DFT results

PET-MAD-S 1.6+D3(BJ) (machine-learned potential) predicts that Sc4In2YN7 in R3m has an incompressibility of 189 GPa.
r2SCAN+D3(BJ) predicts that ordered TaSe$_{0.75}$S$_{1.25}$ in Cm has an incompressibility of 46 GPa.
GGA-PBEsol predicts that ScZrSi$_4$ in F$\bar{4}$3m has an incompressibility of 125 GPa.
PET-OMat-S (machine-learned potential) predicts that IrAgTl₂Cl₆ in P3̄m1, No. 164 has an incompressibility of 10 GPa.